Simulation summary

Compound & Case & Method & Remark & log₁₀ of the second-order rate constant (cm³ molecule⁻¹ s⁻¹) in the infinite-pressure limit at 100 °C & log₁₀ of the second-order rate constant (cm³ molecule⁻¹ s⁻¹) in the infinite-pressure limit at 200 °C & log₁₀ of the second-order rate constant (cm³ molecule⁻¹ s⁻¹) in the infinite-pressure limit at 300 °C & log₁₀ of the second-order rate constant (cm³ molecule⁻¹ s⁻¹) in the infinite-pressure limit at 400 °C \\
\hline
Co(CO)2(NO) + HBr → CoHBr(CO)2(NO) (gas phase, oxidative addition) & - & transition-state theory with Eckart tunneling on r²SCAN-D4//ωB97X-D3(BJ) & the same calculation in ωB97M-V missed its lab check on rates; spin-contaminated; overstated, as the saddle lies below the reactants; may be far slower at low pressure & -9.5 & -9.5 & -9.6 & -9.9 \\
gas-phase ligand exchange Rh(C2H4)2(acac) + SiH3N(CH3)2 → Rh(N(CH3)2)(C2H4)2 + SiH3OC(CH3)(CHC(CH3)(O)) & acac: acetylacetonate & transition-state theory with Eckart tunneling on PW6B95-D3(BJ)//ωB97X-D3(BJ) & not checked against measurements; in ωB97M-V at 300 °C it's limited by the products' separation, so only an upper bound & -29.6 & -25.1 & -22.6 & -21.6 \\